Simulation summary

silicon dangling bond back-bonded to one silicon and two germanium atoms near the interface of HfO2/SiO2 on Si0.75Ge0.25(001) biaxially strained to match silicon, 0.6 Å into the Si0.75Ge0.25 from interface 4, the lower (001) face of Si0.75Ge0.25 against SiO2, total charge -1, reaction: Si-H → bare Si + H in a nearby bond by HISS (remark: one path at one site in one model; the bonds that change differ from those named; the same calculation in HSE06 missed its lab check) → energy of the transition state relative to the neutral passivated site alone and an electron at the conduction edge of Si0.75Ge0.25 2.88 eV, energy of the final state relative to the neutral passivated site alone and an electron at the conduction edge of Si0.75Ge0.25 2.27 eV